{"formula": "cubic Cr2NiO7", "sg": "Pa-3, #205", "case": "(100) surface plane", "xc": "r²SCAN+U", "adsorption energy E_ads of H2O on a surface metal or metalloid cation [eV]": -0.92, "adsorption energy E_ads of NH3 on a surface metal or metalloid cation [eV]": -1.36, "ΔΔE_ads(H2O − NH3) at a metal/metalloid ion site [eV]": 0.44}
{"formula": "orthorhombic ZnBa2S3", "sg": "Pnma, #62", "case": "(102) surface plane", "xc": "r2SCAN", "surface energy γ [J/m^2]": 0.61}
{"formula": "trigonal Ni3CuTe8", "sg": "P-3m1, #164", "xc": "LDA", "mass per unit volume [g/cc]": 8.12, "decomposition energy (negative if stable) [meV per atom]": 6, "DOS at the Fermi level [per eV per atom]": 0.53}
{"formula": "orthorhombic V2K4O7", "sg": "P212121, #19", "xc": "HSE06", "calculated E_gap [eV]": 5.42}